| Formula | System | Functional | Remark | Result |
|---|---|---|---|---|
| amorphous Ga-Zn oxide (Ga:Zn = 1:2) | O atom (bonded to 1 Ga and 3 Zn; to 1 Ga and 2 Zn without the defect; 3.69 Å from the defect) at an O vacancy (charge +2; the missing O was bonded to 1 Ga and 2 Zn; nearest metals Zn at 2.1 Å, Zn at 2.1 Å, Ga at 2.5 Å, Zn at 2.9 Å and Zn at 3.3 Å) | HSE06 on r2SCAN geometries | such values missed their lab check; a learned potential made the glass; includes a lasting rearrangement of the glass | C_Q(¹⁷O) -3.22 MHz |
| heterogeneous reaction WCl<sub>5</sub>(gas) + 5 SiH(CH<sub>3</sub>)<sub>3</sub>(gas) → W(solid) + 5 SiCl(CH<sub>3</sub>)<sub>3</sub>(gas) + 5/2 H<sub>2</sub>(gas) | - | rev-vdW-DF2 | this method missed its lab check, putting depositions too far uphill | E<sub>elec</sub>(products) − E<sub>elec</sub>(reactants) -4.44 eV; Gibbs free energy change at 200 °C for gaseous reactants and products each at 1 bar -5.09 eV; Gibbs free energy change at 300 °C for gaseous reactants and products each at 1 bar -5.21 eV; Gibbs free energy change at 400 °C for gaseous reactants and products each at 1 bar -5.34 eV |